Simulation summary

* β-tungsten: DFT (PBEsol) average DOS within approximately ±0.2 eV of the Fermi level 0.307 states/eV per atom
* Nb3PtS6Se2 (space group P3m1): r²SCAN+rVV10 average DOS within approximately ±0.4 eV of the Fermi level 0.431 states/eV per atom
* ordered ZrS0.2Se1.8 (space group P3m1), -3% isotropic strain within the (0001) plane: optB88-vdW calculated E_g 0.0 eV
* SrMnIn3 (space group Pm-3m): N12-SX largest atomic spin magnetic moment 2.937 μB
* VCo6Ge (space group P4/mmm), -1% isotropic strain within the (001) plane: DFT-LDA average DOS within approximately ±0.2 eV of the Fermi level 1.413 states/eV per atom, spin polarisation of the electronic states near the Fermi level -16.44 %, largest atomic spin magnetic moment 1.165 μB
* Ga6AsP5 (space group C222), under uniaxial strain of -1.6% in the [010] direction: HSE06 hybrid DFT calculated smallest direct gap 2.104 eV
* Nb3MoN2 (space group P3m1): PET-MAD-S 1.6 (machine-learned potential) cell volume per atom 13 A^3/atom
* Fe12GaGe3 (space group Imm2), AFM, alternating (010) planes: SOGGA average DOS within approximately ±0.4 eV of the Fermi level 1.254 states/eV per atom, largest atomic spin magnetic moment 1.717 μB